InHfSbS5 (Pnma) by r2SCAN meta-GGA => computed least direct gap 1.44 eV